Simulation summary

PBE0-D3(BJ)//ωB97X-D3(BJ) run on gaseous HfCpCl⁻, doublet, anion of: chloro(cyclopentadienyl)hafnium finished: E_elec(S = 3/2) − E_elec(S = 1/2) = 0.11 eV
optB88-vdW//rev-vdW-DF2 run on splitting of Al(C2H5)F* into AlF* + C2H5* on the mixed aluminum/cobalt-terminated CoAl(110) surface (remark: this method puts whole depositions too far uphill) finished: Δ_rE for separately adsorbed species = -0.06 eV